Computed values

Task: estimate the r²SCAN result for LaMg5Ga2 in Immm.
Answer: volume per atom 23.1 Å³ per atom